Calculated properties

| crystal | space group | system | functional | remark | energy of formation [eV] |
|---|---|---|---|---|---|
| cubic BiPtSb | P2₁3, #198 | neutral Sb-on-Bi antisite defect, 24-atom supercell, referenced to the pure elements | HSE06 | doubtful: it includes the strain energy of another functional's geometry | -0.32 |
| orthorhombic Al₂Mn | Fddd, #70 | neutral interstitial C atom, supercell of 24 atoms, under aluminum-rich conditions | PBEsol | - | 0.55 |
| tetragonal Sn₂Y₂La₂O | I4/mmm, #139 | neutral O self-interstitial, 35-atom supercell, referenced to the pure elements | PBEsol | - | -4.74 |
| rhombohedral TaZr₃Hf₃N₈ | R-3m, #166 | neutral N vacancy (5-fold site), 30-atom supercell, referenced to the pure elements | vdW-DF3-opt1 | doubtful: it includes the strain energy of another functional's geometry | 3.62 |